{"compound": "rock-salt EuS", "space_group": "Fm-3m", "system": "(111) surface, ending in half a plane of Eu over S", "method": "r2SCAN+rVV10", "surface energy per unit area [J m⁻²]": 1.40}
{"compound": "(013) Rh₂Ta surface", "space_group": "Pnma, no. 62", "system": "outermost layer Rh2Ta, subsurface Rh2Ta", "method": "r2SCAN", "directionally averaged tensile surface stress [N/m]": 2.8}
{"compound": "(001) Al₄BaO₇ surface", "space_group": "C2/c, no. 15", "system": "outermost layer O, subsurface O and Al₂O", "method": "r2SCAN", "surface relaxation Δz of the outer O atoms (relative to the slab center, outward positive) [Å]": -0.26}
{"compound": "(001) Ga₂SrTe₄ surface", "space_group": "Cccm, no. 66", "system": "outermost layer half a plane of Sr, subsurface Te", "method": "r2SCAN+rVV10", "surface energy γ̄ (mean of top and bottom surfaces) [J m⁻²]": 0.51, "height of occupied surface states above the valence-band maximum (VBM) [eV]": 0.18, "average isotropic surface stress (positive = tensile) [N/m]": -0.1}